Computed values

MnFe6 [C2/m] by r2SCAN meta-GGA (remark: not the ground state; doubtful: it relaxed to a cell whose proportions differ from the given one's by over 8%) -> net spin moment 2.9 μ_B/atom
NaZrPO5 [C2/c], +3.6% biaxial strain in the (001) plane by r2SCAN meta-GGA -> median ħω of optical transitions 10.21 eV, strain energy 15.78 meV atom⁻¹, average in-plane normal stress (+ tensile, − compressive) 5.516 GPa
tetraphosphorus triselenide [R-3m] by SCAN+rVV10 -> computed band-gap energy 0.0 eV
Al4Se4TeS [Pmm2], +3% biaxial strain in the (100) plane by M05-2X -> computed band-gap energy 5.4 eV
NaAg3ZrSe2S2 [Cmm2] by DFT-LDA -> V/N 24 Å3/atom
SrNiMnGe2 [I-4m2], -1% biaxial strain in the (110) plane by PBEsol+DMFT -> largest lasting magnetic moment of any d shell in the paramagnetic regime 2.427 Bohr magnetons, largest unscreened (instantaneous) d-shell local moment 2.921 Bohr magnetons
In4NP2Sb [P3m1], P3m1 order with 10% unlike pairs by r2SCAN meta-GGA -> formation energy -0.1 eV per atom
Sr4Zr3O10 [I4/mmm] by mBJ -> median ħω of optical transitions 9.301 eV
barium palladium germanide (BaPd3Ge) [Imma] by r2SCAN meta-GGA -> Debye temperature (elastic) 221.3 K
yttrium orthovanadate [I41/amd], -2% biaxial strain in the (100) plane by SCAN+rVV10 -> effective mass of electrons 1.12 m0
LuNi5 intermetallic [P6/mmm] by r2SCAN meta-GGA -> electronic DOS in a window of about ±0.2 eV centered on the Fermi energy 0.736 states/eV per atom, degree of spin polarisation around EF -52.11 %, largest local spin magnetic moment μ_spin 0.456 Bohr magnetons
NbW5Mo intermetallic [Fmm2], +0.75% biaxial strain in the (001) plane by r2SCAN meta-GGA -> electronic DOS in a window of about ±0.2 eV centered on the Fermi energy 0.393 states/eV per atom, strain energy 2.736 meV atom⁻¹, average in-plane normal stress (+ tensile, − compressive) 3.604 GPa